DFT results

PtCu₃Al (space group Imm2, No. 44); r²SCAN+D3(BJ)-ATM (remark: doubtful: it includes the strain energy of another functional's geometry); E_form: -0.36 eV per atom
Sc₂LiCu₂ (space group I4/mmm, No. 139); DFT-r2SCAN; bulk modulus B: 55 GPa
2H-Si, under biaxial strain of -3.6% in the (112̄0) plane, other dimensions fixed; DFT-PBEsol; E(ε) − E(0): 40.70 meV per atom; mean in-plane normal stress in the tension-positive convention: -9.630 GPa
IrCo8 (space group I4/mmm); PBEsol+DMFT; largest paramagnetic-state d-shell local moment at long times: 0.595 μ_B; largest unscreened (instantaneous) d-shell local moment: 1.584 μ_B; mass enhancement m*/m: 1.919